{"compound": "a-ZrO2–crystalline TiWN2 interface", "method": "r²SCAN", "remark": "a learned potential made the glass", "work function of the separated electrode [eV]": 3.198, "unrelaxed work of separation [J/m^2]": 2.551}
{"compound": "In0.5625Al0.4375As0.75Sb0.25/In0.8125Al0.0625Ga0.125As heterostructure on InP(001)", "method": "HSE06+SOC", "barrier height for electrons going from In0.5625Al0.4375As0.75Sb0.25 to In0.8125Al0.0625Ga0.125As [eV]": -0.545, "barrier height for holes going from In0.5625Al0.4375As0.75Sb0.25 to In0.8125Al0.0625Ga0.125As [eV]": 0.081, "computed bandgap of In0.5625Al0.4375As0.75Sb0.25 [eV]": 0.986, "computed bandgap of In0.8125Al0.0625Ga0.125As [eV]": 0.522}
{"compound": "tetragonal TiAlN2(001) [rock salt (100)] on hexagonal Pm(0001)", "method": "r2SCAN+rVV10", "work of separation (WoS) [J/m^2]": 1.89, "shortest distance across the interface [Å]": 2.73, "contact potential Vc [eV]": -1.52}
{"compound": "VSn2 on AlN(000-1)", "method": "r2SCAN with HSE06 band edges", "remark": "this method failed its lab check", "Schottky barrier Φn [eV]": 2.11, "Schottky barrier Φp [eV]": 3.49}
{"compound": "a-HfO2–crystalline VAlC2 interface", "method": "r2SCAN with HSE06 band edges", "remark": "a learned potential made the glass; doubtful", "Schottky barrier Φp [eV]": 4.466}
{"compound": "ScSi in contact with Si(100), with Ge segregation", "method": "r²SCAN", "interface energy per unit area [J/m^2]": 1.04}
{"compound": "ZnSTe (Te content 12.5%)/Hg0.1875Cd0.5Mg0.3125S heterostructure on GaAs(001)", "method": "HSE06+SOC", "barrier height for electrons going from ZnS0.875Te0.125 to Hg0.1875Cd0.5Mg0.3125S [eV]": -0.829, "barrier height for holes going from ZnS0.875Te0.125 to Hg0.1875Cd0.5Mg0.3125S [eV]": 0.666, "computed bandgap of ZnS0.875Te0.125 [eV]": 2.439, "computed bandgap of Hg0.1875Cd0.5Mg0.3125S [eV]": 2.276}
{"compound": "P segregated on the Si site at the C49-TiSi2(131)/Si(111) contact interface", "system": "sheet concentration of 1.3×10¹⁴ atoms/cm²", "method": "HSE06", "remark": "an idealized interface; the same calculation in r2SCAN failed its lab check", "n-type SBH [eV]": 0.67, "valence-band Schottky barrier [eV]": 0.48}
{"compound": "a-Ta0.9La0.1O2.4/Si insulator-semiconductor interface", "method": "dielectric-dependent PBE0", "remark": "a learned potential made the glass; this method failed its lab check", "computed gate dielectric bandgap [eV]": 5.573}
{"compound": "film of Ti(0001) on TaSi2(0001)", "method": "r2SCAN+rVV10", "metal–substrate distance [Å]": 2.14}
{"compound": "film of rhombohedral LaCuO2(01-12) on monoclinic HgCdO2(11-1)", "method": "r2SCAN+rVV10 with HSE06 band edges", "barrier height for holes going from LaCuO2 to HgCdO2 [eV]": 0.73, "barrier height for electrons going from HgCdO2 to LaCuO2 [eV]": 2.69}
{"compound": "film of Rh(111) on LaGaO3(120)", "method": "r2SCAN+rVV10", "remark": "this method failed a lab check: a work of adhesion's change between two substrates", "interfacial cleavage energy [J/m^2]": 1.62, "work of adhesion (lesser of the work of separation and twice the metal surface energy) [J/m^2]": 1.62, "contact angle θ [deg]": 113}
{"compound": "tetragonal Ti5Se4(110) on InSe(0001) [P63/mmc]", "method": "r2SCAN+rVV10", "shortest distance across the interface [Å]": 2.97, "interfacial dipole [eV]": -0.55}
{"compound": "ML arsenene in contact with Cd(10-10)", "method": "r2SCAN+rVV10 with HSE06 band edges", "remark": "this method failed a lab check: a barrier's change between two contacts, against spectra", "Schottky barrier Φn [eV]": 0.618, "Schottky barrier Φp [eV]": 1.487}
{"compound": "ML SnSe in contact with Re(0001)", "method": "r2SCAN+rVV10", "remark": "the sheet didn't stay whole", "unrelaxed work of separation W_sep [J/m^2]": 3.042, "interlayer spacing at the contact [Å]": 2.466, "contact work function [eV]": 5.021, "shift of the vacuum level caused by the 2D overlayer [eV]": -0.580}
{"compound": "tetragonal Mo5Si3(110) on trigonal GeO2(10-11)", "method": "r2SCAN+rVV10", "shortest distance across the interface [Å]": 2.20, "interfacial dipole [eV]": -0.08}